Calculated properties

MgZnNF [P-6m2], (11-20) surface, 5.3 Å film; DFT (PBEsol); mean distance to the nearest neighbour 1.957 Å; distance between the film's outermost nuclei 3.815 Å; shortest distance between two atoms 1.869 Å
t-Te; DFT (PBE) (remark: doubtful); mean distance to the nearest neighbour 2.915 Å; shortest distance between two atoms 2.915 Å